{"compound": "IrAl", "space_group": "Pm-3m", "system": "free-standing 1.06 nm thick (110) film, 5 atomic layers, 300 K, current along [1-10]", "method": "PBEsol on rescaled r²SCAN geometries", "remark": "not checked against measurements", "width-normalised ballistic conductance for a chemical potential shift of -0.2 eV [G₀/nm]": 7.35, "width-normalised ballistic conductance for a chemical potential shift of -0.1 eV [G₀/nm]": 7.33, "width-normalised ballistic conductance for a chemical potential shift of +0.1 eV [G₀/nm]": 7.04, "width-normalised ballistic conductance for a chemical potential shift of +0.2 eV [G₀/nm]": 6.29}
{"compound": "Si₂Ti", "space_group": "No. 70", "system": "free-standing (111) nanofilm (thickness 1.24 nm), a < b < c, 20 atomic layers thick, both surfaces Si-terminated, cut 0.28 Å above the next Si plane, T = 300 K, transport along [11̄0]", "method": "RPBE on rescaled r²SCAN geometries", "remark": "not checked against measurements; partly reconstructed from the ideal cut", "width-normalised ballistic conductance for a chemical potential shift of -0.2 eV [G₀/nm]": 7.67, "width-normalised ballistic conductance for a chemical potential shift of -0.1 eV [G₀/nm]": 7.60, "width-normalised ballistic conductance for a chemical potential shift of +0.1 eV [G₀/nm]": 6.08, "width-normalised ballistic conductance for a chemical potential shift of +0.2 eV [G₀/nm]": 5.33}
{"compound": "Cu", "space_group": "No. 225", "system": "free-standing (100) nanofilm (thickness 0.89 nm), thickness 5 ML, temperature 300 K, current direction [001]", "method": "r2SCAN meta-GGA", "remark": "not checked against measurements", "ballistic conductance per unit width [G₀/nm]": 12.0, "G_ballistic/A [×10¹⁵ S/m²]": 1.04, "ballistic conductance per area normalized to the bulk value": 0.936, "electrical conductivity normalized to the bulk value for the same constant relaxation time": 0.886}
{"compound": "AlCo", "space_group": "No. 221", "system": "free-standing (110) nanofilm (thickness 1.2 nm), slab of 6 atomic layers, ordered O adlayer (8.9 atoms/nm²) on the top surface, 300 K, transport along [001]", "method": "r²SCAN on rescaled PBEsol geometries", "remark": "not checked against measurements", "width-normalised ballistic conductance for a chemical potential shift of -0.2 eV [G₀/nm]": 10.6, "width-normalised ballistic conductance for a chemical potential shift of -0.1 eV [G₀/nm]": 10.7, "width-normalised ballistic conductance for a chemical potential shift of +0.1 eV [G₀/nm]": 9.59, "width-normalised ballistic conductance for a chemical potential shift of +0.2 eV [G₀/nm]": 9.48}
{"compound": "AlNi", "space_group": "No. 221", "system": "free-standing (100) nanofilm (thickness 1.29 nm), thickness 9 atomic layers, two Al-terminated surfaces, plus an ordered top-side N adlayer, areal density 6.1 at./nm², T = 300 K, I ∥ [010]", "method": "RPBE on rescaled r²SCAN geometries", "remark": "not checked against measurements", "width-normalised ballistic conductance for a chemical potential shift of -0.2 eV [G₀/nm]": 13.3, "width-normalised ballistic conductance for a chemical potential shift of -0.1 eV [G₀/nm]": 13.2, "width-normalised ballistic conductance for a chemical potential shift of +0.1 eV [G₀/nm]": 14.6, "width-normalised ballistic conductance for a chemical potential shift of +0.2 eV [G₀/nm]": 14.3}
{"compound": "Ni₂Si", "space_group": "No. 62", "system": "free-standing (001) nanofilm (thickness 0.35 nm), slab of 6 atomic planes cleaved to leave Ni 0.64 Å above the underlying Si plane on each face, conduction along [010] at 300 K", "method": "PBEsol on rescaled r²SCAN geometries", "remark": "not checked against measurements", "ballistic conductance per unit width [G₀/nm]": 5.56, "G_ballistic/A [×10¹⁵ S/m²]": 1.23, "ballistic conductance per area normalized to the bulk value": 1.86, "electrical conductivity normalized to the bulk value for the same constant relaxation time": 2.38}
{"compound": "Ru", "space_group": "No. 194", "system": "free-standing (112̄0) nanofilm (thickness 0.27 nm), thickness 2 ML, temperature 300 K, current direction [0001]", "method": "r2SCAN meta-GGA", "remark": "not checked against measurements; magnetic here, unlike the bulk, perhaps spuriously; functionals differ widely on its moments", "width-normalised ballistic conductance for a chemical potential shift of -0.2 eV [G₀/nm]": 3.61, "width-normalised ballistic conductance for a chemical potential shift of -0.1 eV [G₀/nm]": 3.45, "width-normalised ballistic conductance for a chemical potential shift of +0.1 eV [G₀/nm]": 3.69, "width-normalised ballistic conductance for a chemical potential shift of +0.2 eV [G₀/nm]": 4.40}
{"compound": "W", "space_group": "No. 229", "system": "free-standing (110) nanofilm (thickness 1.35 nm), thickness 6 ML, temperature 300 K, current direction [001]", "method": "r2SCAN meta-GGA", "remark": "not checked against measurements", "width-normalised ballistic conductance for a chemical potential shift of -0.2 eV [G₀/nm]": 20.1, "width-normalised ballistic conductance for a chemical potential shift of -0.1 eV [G₀/nm]": 19.6, "width-normalised ballistic conductance for a chemical potential shift of +0.1 eV [G₀/nm]": 19.9, "width-normalised ballistic conductance for a chemical potential shift of +0.2 eV [G₀/nm]": 22.0}